First-principles data

1. NaSi (space group C2/c): the study of doping limits (r2SCAN, against HSE06's band edges) n-type Fermi-level pinning position below the conduction band edge -0.20 eV
2. SrCaO2 (space group Pnma, No. 62): the study of doping limits (r2SCAN, against HSE06's band edges) n-type Fermi-level pinning position below the conduction band edge -0.09 eV, p-type Fermi-level pinning energy above the valence-band maximum 0.38 eV
3. AgInSnS4 (space group Imma): the study of doping limits (r2SCAN+rVV10, against HSE06's band edges) n-type Fermi-level pinning position below the conduction band edge -0.28 eV, p-type Fermi-level pinning energy above the valence-band maximum 0.70 eV, larger of the doping-limit offsets EC − E_lim(n) and E_lim(p) − EV 0.70 eV
4. wurtsalt ZnZrN2: the study of doping limits (r2SCAN, against HSE06's band edges) n-type Fermi-level pinning position below the conduction band edge 1.01 eV, p-type Fermi-level pinning energy above the valence-band maximum 1.18 eV